Computed values

Q: What does DFT-r2SCAN give for AgCo$_{2}$Sc$_{6}$ (Immm, No. 71)?
A: The formation energy from the elements is -0.17 eV atom⁻¹.

Q: What does r2SCAN+rVV10 give for Rb6OI2Cl2 (C2/m)?
A: The formation energy from the elements is -1.73 eV atom⁻¹.

Task: estimate the r2SCAN+U+rVV10 result for VZnCl$_{4}$ (P2/m, No. 10).
Answer: formation energy from the elements -1.48 eV atom⁻¹

Q: What does r2SCAN+rVV10 give for In$_{3}$HgBr$_{3}$ (R-3, No. 148)?
A: The formation energy from the elements is -0.57 eV atom⁻¹.

Q: What does DFT-r2SCAN give for Li3Sb (Fm-3m)?
A: The formation energy from the elements is -0.73 eV atom⁻¹.

Task: estimate the r2SCAN+U result for CoBiTlF$_{6}$ (P3, No. 143).
Answer: formation energy from the elements -2.33 eV atom⁻¹

Q: What does DFT-r2SCAN give for Sn$_{2}$Rh$_{4}$Mn (R-3m, No. 166)?
A: The formation energy from the elements is -0.43 eV atom⁻¹.

Q: What does DFT-r2SCAN give for HfCdBi$_{2}$O$_{6}$ (R3, No. 146)?
A: The formation energy from the elements is -1.99 eV atom⁻¹.